- wurtzite-structure AlN containing 4.17 at.% calcium and 4.17 at.% hafnium relative to total cations, 0 GPa, Al<sub>44</sub>Ca<sub>2</sub>Hf<sub>2</sub>N<sub>48</sub> quasirandom supercell, single configuration: r²SCAN+rVV10 volume/cation 21.56 Å3, ratio of the c to the a lattice parameter 1.587, mean u parameter 0.3841
- Ir(111) with adsorbed SiHOC(CF<sub>3</sub>)(CHC(CF<sub>3</sub>)(O)): optB88-vdW//rev-vdW-DF2 (remark: the same calculation in rev-vdW-DF2 missed its lab check) ΔE<sub>form</sub> against gas-phase H<sub>2</sub>O, CH<sub>4</sub>, SiH<sub>4</sub>, HF and H<sub>2</sub> 5.96 eV
- pristine W(110), reaction Zr(NMe2)4 → C8H23N4Zr* + H* (by C-H scission; Zr(NMe2)4 = tetrakis(dimethylamido)zirconium) at a full inhibitor layer of acetic acid (bound by AcOH → C2H3O2* + ½ H2; 7.4 per nm²), less one molecule per cell,, in-plane cell area 1.48 nm², pressure of the gas 10 Pa: transition-state theory on rev-vdW-DF2//r²SCAN+rVV10 (remark: not checked against measurements; a product has no bond to the surface, and might desorb; an unconfirmed saddle; with estimated vibrations) log10 of the reverse rate constant in s⁻¹ at 250 °C 3.3
- non-polar orthorhombic (Pbcn) HfO2 with uncompensated vacancies on 1.56% of the O sites, stress-free, Hf32O63 cell: r²SCAN+rVV10 volume/cation 36.30 Å3
- diamond cubic Si, N interstitial, total magnetic moment 1 μB for q = 0 and 0 μB for q = -1, metastable configuration at q = -1: HISS (remark: this method missed its lab check) transition level ε(1-/0) measured from the VBM 1.37 eV, transition level ε(1-/0) measured down from the CBM 0.05 eV
- amorphous InGaZnO4, Ga atom (with a share of the trapped electrons; neighbours O at 1.89, 1.90 and 1.91 Å; nearest metal Zn at 2.56 Å; 1.7 Å from the defect) at an O vacancy (charge 0; the missing O was bonded to 1 In, 1 Ga and 1 Zn; nearest metals Ga at 1.7 Å, Zn at 1.8 Å, In at 2.4 Å, Zn at 3.2 Å and In at 3.4 Å): HSE06 ΔSCF on r²SCAN geometries (remark: not checked against measurements; a learned potential made the glass) Ga 2p XPS binding energy shift vs. the mean over Ga atoms in the defect-free film -1.04 eV
- (0001) face of ruthenium with 25% of its hcp hollows filled by oxygen in a 2×2 superstructure, O atom (bonded to C, and to Ru of the surface; one of 3 alike) of intact adsorbed tricarbonyl(2,3-dimethylbutadiene)ruthenium, at a coverage of 0.99/nm²: RPBE ΔSCF on r²SCAN+rVV10 geometries (remark: its lab check passed, but had no case like this; at best metastable, as a reacted form is lower) Fermi-referenced O 1s XPS binding energy calibrated to a single measured peak 531.11 eV
- AlN [P6<sub>3</sub>mc], brittle cleavage along a (10-10) sheet of P solutes occupying N lattice sites, wurtzite phase, P areal density 1.62 nm⁻², i.e. 1 per 4 in-plane primitive cells, no net charge, cleavage between atomic layers separated by 1.79 Å, mixed Al/N termination on each side: r²SCAN+rVV10 on r²SCAN geometries (remark: not checked against measurements) change in the work of rigid separation from the pure host value, per phosphorus atom -1.82 eV, ideal cleavage strength (rigid separation, estimated at the opening where the r2SCAN stress peaks) 42.8 GPa, relative change in peak traction compared with the pure crystal, estimated at the r2SCAN peak opening -5.5 %